Simulation summary

HISS gives missing O atom with N added, near the boundary of amorphous HfO2 on amorphous SiO2 (model 2) (z = 1.0 Å into amorphous HfO2, with z = 0 at interface 1) (remark: one site in one model; includes a wider rearrangement of the stack; an unsure charge correction; the same calculation in HSE06 missed its lab check) an ε(+5/+4) − E_VBM, a-HfO2 of 1.65 eV, an ε(+4/+2) − E_VBM, a-HfO2 of 2.46 eV and an ε(+4/0) − E_VBM, a-HfO2 of 2.44 eV.